rev-vdW-DF2 run on CoH(PF₃)₄* → Co(PF₃)₄* + H* on Co/Si-terminated CoSi₂(110) finished: Co-H bond length in the transition state (breaking bond) = 2.33 Å, magnitude of the imaginary frequency at the transition state in the rigid-slab approximation = 513 1/cm, total net Bader charge of the adsorbed species in the TS geometry = -0.63 e, change in forward activation energy on including zero-point energy = -0.11 eV